* O6 Pb1 Te2 Tl2 in R$\bar{3}$m: r2SCAN+rVV10 shifted to the HSE06 gap E$_{onset}$ (direct absorption, α = 1/μm) 3.03 eV, calculated absorption onset relative to the band gap 0.00 eV, E$_{onset}$ (direct absorption, α = 10/μm) 3.78 eV, 589 nm absorption coefficient due to k-conserving transitions 0.00 per μm, ideal solar cell efficiency for a 0.5 μm thick absorber with direct absorption only 4.0 %
* F6 Mg1 Sb1 in R$\bar{3}$: r2SCAN density-of-states mass of conduction electrons 1.8 m_e, effective conduction band density of states (300 K) 5.9e+19 cm⁻³, E(next same-spin CB) − E(lowest CB) 4.84 eV, valence-band hole effective mass 6.1 m_e, m*$_{DOS}$,h 6.4 m_e, effective valence band density of states (300 K) 4.1e+20 cm⁻³
* C$_{15}$H$_{17}$FN$_{2}$O$_{5}$ in P2$_{1}$: r2SCAN+rVV10 density-of-states mass of conduction electrons 7.8 m_e, effective conduction band density of states (300 K) 5.5e+20 cm⁻³, splitting between the lowest and second-lowest conduction bands 0.00 eV, valence-band hole effective mass 9.3 m_e, m*$_{DOS}$,h 6.7 m_e, effective valence band density of states (300 K) 4.4e+20 cm⁻³
* S8 Sc5 Zn1 in F$\bar{4}$3m: r2SCAN elastic tensor component C$_{11}$ 105 GPa, elastic tensor component C$_{12}$ 68.5 GPa, elastic tensor component C$_{44}$ 35.1 GPa